First-principles data

Calculations on Ag3Pt (Pm-3m, No. 221) with PBEsol yield a compression modulus of 153 GPa.
With PBEsol, we obtain for tetragonal BaO2 (I4/mmm) a calculated minimum direct band gap of 2.096 eV.
With PBEsol, we obtain for rutile-type O2Si (at 8 GPa) a compression modulus of 332 GPa. Measurements on O2Si (stishovite, P42/mnm) at ambient pressure find a bulk modulus of 306 GPa (isothermal).
With PBEsol, we obtain for CdZnSe2 (P3m1) an elastic constant C33 of 105.0 GPa, an elastic constant C44 of 16.70 GPa, a Voigt-Reuss-Hill Poisson ratio ν_VRH of 0.344, a polycrystalline longitudinal sound velocity of 3.859 km s⁻¹, a transverse wave speed cT in a polycrystalline solid of 1.883 km s⁻¹ and a Debye temperature from elastic constants of 214.6 K.